DFT results

Task: estimate the r2SCAN+SOC result for a neutral N vacancy defect (Vac_{N}) (site 2 of 6) in HfZrTi4N6 (space group #156) (48-atom simulation cell).
Answer: average DOS within approximately ±0.4 eV of the Fermi level 0.400 states/eV per atom

Task: estimate the HSE06 hybrid DFT result for B incorporated on the C sublattice (B_{C}) (next to 6 V) in VTaCSi (space group #164) (substituted fraction x = 1/8).
Answer: average DOS within approximately ±0.4 eV of the Fermi level 0.262 states/eV per atom

Task: estimate the r2SCAN meta-GGA result for a neutral Mo-on-Pt antisite in Mo6PtAl (space group P-4m2) (32-atom cell).
Answer: average DOS within approximately ±0.4 eV of the Fermi level 0.679 states/eV per atom

Q: What does OFR2 give for MgAlB4 (space group #191)?
A: The average DOS within approximately ±0.4 eV of the Fermi level is 0.118 states/eV per atom.

Q: What does TM give for the neutral H interstitial (H_{i}) in ordered Ba0.75Sr0.25Mg (space group #123) (32-atom simulation cell)?
A: The average DOS within approximately ±0.4 eV of the Fermi level is 0.976 states/eV per atom.

Task: estimate the r2SCAN meta-GGA result for vanadium incorporated on the Ta sublattice (site 1 of 2) in MnTa2S4Se2 (space group #156) (substituted fraction x = 1/8) (remark: not the ground state; doubtful: the cells may differ in a second way, such as a distortion that only some of them made, so their differences needn't come from the stated change).
Answer: average DOS within approximately ±0.4 eV of the Fermi level 0.380 states/eV per atom, near-EF spin polarization 17.47 % and net μ_spin per cell 15.16 Bohr magnetons

Task: estimate the GAM result for Y5C (space group #166).
Answer: average DOS within approximately ±0.4 eV of the Fermi level 1.270 states/eV per atom

Task: estimate the DFT-LDA result for hexagonal TaB2.
Answer: average DOS within approximately ±0.4 eV of the Fermi level 0.311 states/eV per atom

Task: estimate the AM05 result for CaNi4Ga6 (space group #187).
Answer: average DOS within approximately ±0.4 eV of the Fermi level 0.405 states/eV per atom

Task: estimate the BEEF-vdW result for Ge substituting for Zn in La3Pd4Zn4 (space group C2/m) (1 in 12).
Answer: average DOS within approximately ±0.4 eV of the Fermi level 0.562 states/eV per atom

Q: What does r2SCAN meta-GGA give for a neutral Au vacancy defect (Vac_{Au}) (4-fold site) in Sr2Au3Zn4Sn (space group #115) (30-atom simulation cell)?
A: The average DOS within approximately ±0.4 eV of the Fermi level is 0.412 states/eV per atom.

Task: estimate the HSE06 hybrid DFT result for In4Ga11GeP4Sb12 (space group #8).
Answer: average DOS within approximately ±0.4 eV of the Fermi level 0.094 states/eV per atom